Computed values

Compound  Space group  Method  Remark  Phonon resistivity ρ<sub>ph</sub> parallel to c at T = 300 K [micro-ohm cm]  Dimensionless electron–phonon coupling λ<sub>el</sub>-ph
Zr<sub>4</sub>AgSnC<sub>2</sub>  P-6m2  r²SCAN  doubtful  120.5  0.735